Computed values

At the GGA-PBEsol level, YFe2N6 (space group P6/mmm) shows a volume of 9 Å³/atom.